Simulation summary

Na3Bi2 (C2/c) (-1.2% uniaxial strain along [100]) was studied in DFT (PBE) (remark: doubtful), where its electronic density of states near the Fermi level (within about 0.2 eV) equals 0.291 states/eV per atom.
Within DFT (PBE), cubic HfN (hafnium nitride) (Fm-3m) (constrained to the NbN lattice) is found to have an electronic density of states near the Fermi level (within about 0.2 eV) of 0.274 states/eV per atom and a mean Fermi speed of 11.76 10⁵ m/s.